Formula, System, Functional, Remark, Result
ruthenium (11-20) surface (hcp) with one carbon adatom in each surface cell, 80 Å² surface cell, LAK + Boltzmann transport, the same calculation in r2SCAN missed its lab check, "1 - p (0 for a specular surface) 0.724; direction-averaged (ρ − ρ_bulk)·d per surface of a thick film 5.56 μΩ cm nm; thickness-normalized surface resistivity contribution, Δρ·t per surface, thick film, [0001] current direction 2.93 μΩ cm nm; thickness-normalized surface resistivity contribution, Δρ·t per surface, thick film, [1-100] current direction 8.19 μΩ cm nm; effective diffuse-scattering area per defect 6.3 Å²; Δ(ρd) at 1 defect/nm², relative to the clean surface 0.48 μΩ cm nm"
electron-induced dipolar dissociation of gaseous IrOBr into Br⁻ and IrO⁺, -, ωB97M-V//ωB97X-D3(BJ), not checked against measurements, "Eth (thermochemical, 0 K) 9.44 eV"
amorphous InGaO_x (In/Ga = 3/1), "O atom (bonded to 2 In and 1 Ga; 3.48 Å from the defect) at interstitial H (charge +1; as a hydroxyl; nearest metals Ga at 2.4 Å, In at 2.5 Å, Ga at 2.5 Å, In at 2.5 Å and In at 2.6 Å)", DFT (r2SCAN), "not checked against measurements; a learned potential made the glass; the structure isn't a minimum in HSE06; without the cell's charged background, about 0.2 eV higher per unit of positive charge; with the core hole its sign may differ", initial-state O 1s binding energy relative to the average for oxygen in the defect-free film -0.02 eV; initial-state ΔBE(O 1s) vs. the same atom without the defect 0.11 eV
SiH2Cl2_ads → SiH2Cl_ads + Cl_ads on silicon-terminated Mo5Si3(110), -, RPBE//rev-vdW-DF2, not checked against measurements, ΔE of reaction with adsorbates at infinite separation -0.80 eV
amorphous SiO2 surface bearing 4.1 OH groups per nm², "reaction C2H5O* + H2 → EtOH + H* at a full inhibitor layer of ethanol (bound by EtOH + OH* → C2H5O* + H2O; 3.4 per nm²), 1.45 nm² cell", ωB97M-V//r2SCAN+rVV10, r2SCAN+rVV10 missed its lab check on layers' densities and losses; one patch of a glass that a learned potential made; the saddle covers only part of the step; the slab has a lower form, surface reaction barrier starting from the adsorbed state 2.36 eV; ΔETS (vs. separated reactants) 2.24 eV
bare W(110), "reaction Hf(NMe2)4 → C8H23HfN4* + H* (by C-H scission; Hf(NMe2)4 = tetrakis(dimethylamido)hafnium) at a full inhibitor layer of 1,2,4-triazole (bound by triazole → C2H3N3*; 2.7 per nm²), 1.48 nm² cell, gas at 10 Pa", transition-state theory on rev-vdW-DF2//r2SCAN+rVV10, not checked against measurements; with estimated vibrations, "Arrhenius activation energy of the surface reaction starting from the adsorbed state at 250 °C 0.28 eV; log10 k_fwd (k_fwd in s⁻¹, adsorbed reactant) at 250 °C 10.4; base-10 logarithm of the reverse rate coefficient in s⁻¹ at 250 °C 7.7; log10 of the reaction probability at 250 °C -1.4"
Zn-for-Sn substitution in a freestanding 1T-phase SnS2 monolayer, -, dielectric-dependent range-separated hybrid r2SCAN, the same atoms are lower as another defect; one charge is never the lowest in HSE06 (negative U); such values missed their lab check, donor level (+/0) above Ev 0.86 eV; donor ionization energy (+/0) 2.73 eV; vacuum-aligned ε(+1/0) -7.17 eV
electron-induced dipolar dissociation of gaseous InFBr into F⁻ and InBr⁺, -, ωB97M-V//ωB97X-D3(BJ), not checked against measurements, "Eth (thermochemical, 0 K) 8.65 eV"